Simulation summary

We ran derived from diffusion Monte Carlo on cohesion (with LDA's fixed nodes) and from the RPA on formation and cohesion (on r2SCAN's orbitals) on chalcopyrite MgSiP2 in I-42d, #122 and found that its RPA underbinding in the cohesive energy is 0.08 eV per atom.

We ran derived from diffusion Monte Carlo on cohesion (with LDA's fixed nodes) and from the RPA on formation and cohesion (on r2SCAN's orbitals) on pyrite-type MgSe2 and found that its RPA underbinding in the cohesive energy is 0.14 eV per atom.

We ran derived from diffusion Monte Carlo on cohesion (with LDA's fixed nodes) and from the RPA on formation and cohesion (on r2SCAN's orbitals) on O3 Se1 Sr1 in P2_1/m, #11 and found that its RPA underbinding in the cohesive energy is 0.17 eV per atom.

We ran derived from diffusion Monte Carlo on cohesion (with LDA's fixed nodes) and from the RPA on formation and cohesion (on r2SCAN's orbitals) on MgAl2SiN4 in Pmn21 and found that its RPA underbinding in the cohesive energy is 0.22 eV per atom.